Simulation summary

amorphous Ga-Zn-O with Ga:Zn = 1:5, Zn atom (bonded to 4 O; 2.56 Å from the defect) at interstitial H (charge -1; as a hydroxyl; nearest metals Zn at 2.4 Å, Zn at 2.6 Å, Zn at 2.7 Å, Zn at 2.7 Å and Zn at 2.7 Å) by r2SCAN meta-GGA (remark: not checked against measurements; a learned potential made the glass; metals trap two of the electrons, and in HSE06 such forms are almost never as stable as charge +1; includes a lasting rearrangement of the glass; without the cell's charged background, about 0.2 eV higher per unit of positive charge; with the core hole its sign may differ) -> ΔE_B(Zn 1s, initial state) with respect to the pristine-film Zn average -0.26 eV, Zn 1s binding energy shift without final-state effects, relative to the same atom in the absence of the defect -0.32 eV
amorphous In-Zn-O with In:Zn = 1:2, Zn atom (with a share of the trapped electrons; neighbours O at 1.99, 2.00 and 2.02 Å; nearest metal Zn at 2.48 Å; 1.78 Å from the defect) at an O vacancy (charge 0; the missing O was bonded to 4 Zn; nearest metals Zn at 1.6 Å, Zn at 1.7 Å, Zn at 1.8 Å, Zn at 2.4 Å and Zn at 3.4 Å) by r2SCAN meta-GGA (remark: not checked against measurements; a learned potential made the glass; with the core hole its sign may differ) -> ΔE_B(Zn 1s, initial state) with respect to the pristine-film Zn average 0.67 eV, Zn 1s binding energy shift without final-state effects, relative to the same atom in the absence of the defect 0.76 eV
amorphous Ga-Zn oxide (Ga:Zn = 1:1), Zn atom (bonded to 4 O; 3.47 Å from the defect) (the lower in shift of 2 such) at an O vacancy holding one H (charge -1; as H on metal; the missing O was bonded to 2 Ga and 1 Zn; nearest metals Ga at 1.2 Å, Ga at 1.8 Å, Zn at 2.1 Å, Ga at 3.4 Å and Ga at 3.7 Å) by r2SCAN meta-GGA (remark: not checked against measurements; a learned potential made the glass; metals trap two of the electrons; without the cell's charged background, about 0.2 eV higher per unit of positive charge; with the core hole its sign may differ) -> ΔE_B(Zn 1s, initial state) with respect to the pristine-film Zn average -0.23 eV, Zn 1s binding energy shift without final-state effects, relative to the same atom in the absence of the defect -0.27 eV
amorphous In-Zn oxide (In:Zn = 1:3), Zn atom (bonded to 4 O; 2.41 Å from the defect) at an O vacancy (charge +2; the missing O was bonded to 1 In and 3 Zn; nearest metals Zn at 2.2 Å, Zn at 2.4 Å, Zn at 2.4 Å, In at 2.6 Å and Zn at 3.1 Å) by r2SCAN meta-GGA (remark: not checked against measurements; a learned potential made the glass; without the cell's charged background, about 0.2 eV higher per unit of positive charge; with the core hole its sign may differ) -> ΔE_B(Zn 1s, initial state) with respect to the pristine-film Zn average 0.67 eV, Zn 1s binding energy shift without final-state effects, relative to the same atom in the absence of the defect 0.67 eV
amorphous multicomponent oxide with In, Ga and Zn cations in a mole ratio of 2:1:3, Zn atom (neighbours O at 1.93, 1.96, 2.05 and 2.08 Å; nearest metal Zn at 2.94 Å), melt-quench model no. 7, without defects by r2SCAN meta-GGA (remark: not checked against measurements; a learned potential made the glass) -> ΔE_B(Zn 1s, initial state) with respect to the pristine-film Zn average 0.00 eV
amorphous multicomponent oxide with In, Ga and Zn cations in a mole ratio of 1:3:2, Zn atom (bonded to 4 O; 3.68 Å from the defect) at interstitial H (charge -1; as H on metal; nearest metals Ga at 1.6 Å, Zn at 2.3 Å, Zn at 2.4 Å, Ga at 2.7 Å and Zn at 3.1 Å) by r2SCAN meta-GGA (remark: not checked against measurements; a learned potential made the glass; usually not the lowest form at this charge; without the cell's charged background, about 0.2 eV higher per unit of positive charge; with the core hole its sign may differ) -> ΔE_B(Zn 1s, initial state) with respect to the pristine-film Zn average -0.04 eV, Zn 1s binding energy shift without final-state effects, relative to the same atom in the absence of the defect -0.09 eV
amorphous In-Zn-O with In:Zn = 1:5, Zn atom (bonded to 4 O; 3.45 Å from the defect) at an O vacancy (charge +2; the missing O was bonded to 4 Zn; nearest metals Zn at 2.1 Å, Zn at 2.4 Å, Zn at 2.5 Å, Zn at 3.1 Å and Zn at 3.2 Å) by r2SCAN meta-GGA (remark: not checked against measurements; a learned potential made the glass; includes a lasting rearrangement of the glass; without the cell's charged background, about 0.2 eV higher per unit of positive charge; with the core hole its sign may differ) -> ΔE_B(Zn 1s, initial state) with respect to the pristine-film Zn average 0.17 eV, Zn 1s binding energy shift without final-state effects, relative to the same atom in the absence of the defect 0.09 eV
amorphous In-Zn-O with In:Zn = 2:1, Zn atom (bonded to 4 O; 3.57 Å from the defect) at an O vacancy (charge 0; the missing O was bonded to 3 In; nearest metals In at 1.6 Å, In at 2.0 Å, In at 2.1 Å, Zn at 3.6 Å and Zn at 3.6 Å) by r2SCAN meta-GGA (remark: not checked against measurements; a learned potential made the glass; with the core hole its sign may differ) -> ΔE_B(Zn 1s, initial state) with respect to the pristine-film Zn average -0.05 eV, Zn 1s binding energy shift without final-state effects, relative to the same atom in the absence of the defect 0.00 eV